Simulation summary

Within r2SCAN, LaO4Y in Cm is found to have an RMS atomic displacement (O, a axis, 298 K) of 0.082 Å, an rms vibrational amplitude of O in the b direction at 298 K of 0.085 Å and an rms vibrational amplitude of oxygen in the c direction at 298 K of 0.082 Å.

Er2Y5Pd2Te2 (erbium yttrium palladium telluride) in Imm2 was studied in r2SCAN, where its RMS atomic displacement (Pd, a axis, 298 K) equals 0.092 Å, its rms vibrational amplitude of Pd in the b direction at 298 K equals 0.111 Å, its rms vibrational amplitude of palladium in the c direction at 298 K equals 0.150 Å, its RMS atomic displacement (Te, a axis, 298 K) equals 0.090 Å, its rms vibrational amplitude of Te in the b direction at 298 K equals 0.087 Å and its rms vibrational amplitude of tellurium in the c direction at 298 K equals 0.095 Å.

BaNd2PdO5 in P4/mbm was studied in r2SCAN, where its rms vibrational amplitude of barium in the c direction at 298 K equals 0.098 Å, its root mean square atomic displacement (Ba, ⊥ c, 298 K) equals 0.092 Å, its rms vibrational amplitude of neodymium in the c direction at 298 K equals 0.070 Å, its root mean square atomic displacement (Nd, ⊥ c, 298 K) equals 0.063 Å, its rms vibrational amplitude of palladium in the c direction at 298 K equals 0.053 Å and its root mean square atomic displacement (Pd, ⊥ c, 298 K) equals 0.065 Å.

BaSr3S4 in Cmmm was studied in r2SCAN+rVV10, where its RMS atomic displacement (Ba, a axis, 298 K) equals 0.091 Å, its rms vibrational amplitude of Ba in the b direction at 298 K equals 0.091 Å, its rms vibrational amplitude of barium in the c direction at 298 K equals 0.090 Å, its RMS atomic displacement (Sr, a axis, 298 K) equals 0.093 Å, its rms vibrational amplitude of Sr in the b direction at 298 K equals 0.094 Å and its rms vibrational amplitude of strontium in the c direction at 298 K equals 0.093 Å.